First-principles data

formula	space group	case	theory	remark	result
SiC3	R3m	(11-20) surface, 7.1 Å film	PBE+rVV10L	doubtful: it includes the strain energy of another functional's geometry	specific surface energy 2.37 J m-2
tetragonal RuIrSi₂	P4/mmm, tetragonal	(110) surface, 10.5 Å thick	r2SCAN meta-GGA	-	workfunction 4.80 eV